Task: estimate the r2SCAN+rVV10 result for an N atom (bonded to H, C and N, and to Ta of the surface) of intact adsorbed benzotriazole on bare cubic TaN(100), distorted (coverage 0.65 per nm²) (remark: the thin slab distorts; the surface is metastable, as it has a lower form).
Answer: d_N-H 1.02 angstrom, d_N-C 1.43 angstrom, interatomic distance between bonded N atoms 1.51 angstrom, d(N–Ta_surf) 2.48 angstrom and height relative to the topmost heavy atom of the surface before adsorption 1.6 angstrom